DFT results

When the (100) facet of Sn2Zn2Sb3As (C2) (half a layer of Sb termination above ZnSn) is calculated with r2SCAN+rVV10, the average surface stress (fxx + fyy)/2 (positive in tension) is 0.9 N/m.
We ran r2SCAN with HSE06 band edges on N on O's site in CsBa2Ta3O10 (P4/mmm) (site 2e at 0 0.5 0.5) (remark: further charges may be stable) and found that its number of unpaired electrons in the 0 charge state is 1 and its number of unpaired electrons in the -1 charge state is 0.00.
We ran HSE06 on hydrogen in an interstitial position (H_i) in ABW-type AlRbSiO4 and found that its transition level ε(1+/1-) measured from the VBM is 4.10 eV and its transition level ε(1+/1-) measured down from the CBM is 2.15 eV.
When the silicon–arsenic complex (Si_C–As_Si) in 4H-SiC is calculated with HSE06 (remark: As_Si–Si_C(+1) can rearrange into a lower defect; As_Si–Si_C can rearrange into a lower defect), the transition level ε(1+/1-) measured from the VBM is 3.12 eV and the transition level ε(1+/1-) measured down from the CBM is 0.02 eV.
We ran r²SCAN on the (111) facet of Heusler GaVRu2 (half a layer of Ga termination above Ru) and found that its average surface stress (fxx + fyy)/2 (positive in tension) is 2.9 N/m.
When a gallium atom occupying a germanium lattice site (Ga_Ge) in ordered GeTe0.5Se0.5 (R3m) (Wyckoff position 3a (0, 0, 0.17)) is calculated with HSE06, the transition level ε(0/1-) measured from the VBM is 0.01 eV and the transition level ε(0/1-) measured down from the CBM is 0.44 eV.
We ran r2SCAN with HSE06 band edges on Si on Sb's site in Sr2SmSbO6 (P21/c) (remark: further charges may be stable) and found that its 0–0 transition energy for electron capture starting from charge state 0 is 4.00 eV, its reorganization energy for electron capture by the q = 0 defect is 1.26 eV, its average phonon energy for electron capture in charge state 0 is 61 meV, its lower bound to the Huang-Rhys S factor for electron capture at a centre in charge state 0 is 20.6, its classical energy barrier to non-radiative electron capture by the defect in charge state 0 is 1.49 eV and its peak emission energy Eem for electron capture at charge 0 (if radiative) is 2.74 eV.
When the vacancy–magnesium complex (v_O–Mg_Zr) in m-ZrO2 is calculated with HSE06 (remark: the host may rearrange around Mg_Zr–v_O(+2)), the complex binding energy (energy released on pairing) for Mg_Zr (q = 0) + v_O (q = +2) ⇌ (Mg_Zr–v_O) (q = +2) is 0.95 eV.
When the (101) surface of Ta6Mo5Mn (Immm) (ending in 2 Ta over 2 Mo, 2 Ta and 2 Mo) is calculated with r²SCAN, the vacuum work function is 4.09 eV.
When a neutral missing cobalt atom (v_Co) in Al3Co3Si4 (Im-3m) (Co-rich limit) is calculated with r²SCAN, the formation enthalpy is 2.46 eV.
When antisite mercury on the magnesium sublattice (Hg_Mg) in ordered Mg0.75Hg0.25Se (P-43m) is calculated with r2SCAN+rVV10 with HSE06 band edges (remark: further charges may be stable), the transition level ε(2+/0) measured from the VBM is 0.13 eV and the transition level ε(2+/0) measured down from the CBM is 2.20 eV.
We ran r2SCAN+U on the (10-10) facet of VSrBaF6 (P-31c) (Sr (out of SrVF2) termination above 2 F, VF2 (out of SrVF2) and 2 F) and found that its sphere-integrated magnetisation of the outermost vanadium atoms is 2.27 μB.
We ran HSE06 on interstitial H in K2LiAlP2 (Ibam) and found that its transition level ε(1+/1-) measured from the VBM is 1.44 eV and its transition level ε(1+/1-) measured down from the CBM is 1.20 eV.
We ran r²SCAN on the (110) surface of Hf2Pd2InBi (I-42d) (ending in Hf2Pd2InBi over Hf2Pd2InBi) and found that its vacuum work function is 4.15 eV.
We ran r2SCAN+rVV10 with HSE06 band edges on antisite barium on the calcium sublattice (Ba_Ca) in Al2CaBa2As4 (C2/m) (in the growth limit that most favours this defect) and found that its defect formation energy at mid-gap is 0.96 eV.
When the (120) facet of Ga2GeO4 (Ama2) (half a layer of O termination above O and Ga, from the bulk band edges) is calculated with HSE06, the electron affinity is 2.65 eV.